Computed values

Mn7Fe (Im-3m) | DFT-r2SCAN | formation energy 0.05 eV per atom
Al2GeTe (I-42d) | Boltzmann equation in r²SCAN+rVV10 | relative coherence contribution to the lattice thermal conductivity at 300 K (BTE, r2SCAN) 0.66 % | κ_L,max/κ_L,min at 300 K (r2SCAN, BTE) 1.11 | smallest eigenvalue of the κ_L tensor at 300 K (r2SCAN-BTE) 21.68 W/(m K) | mean ratio of phonon line width to phonon frequency at 300 K (DFT-BTE, r2SCAN) 0.72 % | average κ_L at 300 K (BTE, r2SCAN) 23.31 W/(m K)
MnFe3 intermetallic (Pm-3n) | r²SCAN, with independent particles | Im(ñ) of the film at 193 nm 2.01 | 193 nm refractive index (RI) of the film 1.03
huntite-type lanthanum scandium borate | Boltzmann equation in r²SCAN | relative coherence contribution to the lattice thermal conductivity at 300 K (BTE, r2SCAN) 21.55 % | κ_L,max/κ_L,min at 300 K (r2SCAN, BTE) 1.00 | smallest principal value of the lattice thermal conductivity tensor at 300 K calculated with the r²SCAN functional 2.88 W/(m K) | mean ratio of phonon line width to phonon frequency at 300 K (DFT-BTE, r2SCAN) 2.80 % | average κ_L at 300 K (BTE, r2SCAN) 2.88 W/(m K) [observed: LaSc3(BO3)4 (monoclinic, C2/c): thermal conductivity 3.2 W/(m K) (single crystal, 300 K, undoped)]
Ag2InBS4 (I-4) | DFT-HSE06 | calculated minimum direct energy gap 2.43 eV
InAlSb2 (I-42d), (101) surface | DFT-r2SCAN | surface energy 0.65 J m⁻²
CaZnGe (P63/mmc) | DFT-r2SCAN | mean atomic volume 21.9 A^3/atom
SiAsSe (P-1), temperature: 300, mass of: Se, mass: 32.1 | Boltzmann equation in r²SCAN+rVV10, with Se's mass set to 32.1 | off-diagonal share of the phonon thermal conductivity at 300 K from r2SCAN Boltzmann transport with one atomic species assigned a different mass 0.69 % | four-phonon contribution to the total scattering rate of heat-carrying phonons at 300 K with one element's mass modified (BTE, r2SCAN) 9.1 % | κ-weighted median phonon MFP at 300 K with mass substitution on one element (Boltzmann transport, r2SCAN meta-GGA) 52.9 nm | lattice thermal conductivity along the a axis at 300 K from the Boltzmann transport equation in r2SCAN with the atomic mass of one element changed 6.82 W/(m K) | κ_l,b (300 K, BTE, r2SCAN, mass substitution on one element) 14.33 W/(m K) | c-axis lattice thermal conductivity at 300 K from the Boltzmann transport equation in r2SCAN with the atomic mass of one element altered 3.77 W/(m K)